Simulation summary

formula, symmetry, case, theory, difference in %R between polarizations (λ = 326 nm) [points]
monoclinic Hg₂TeF₅, "C2, no. 5", "wavelength: 326, thickness: 10", r²SCAN, 28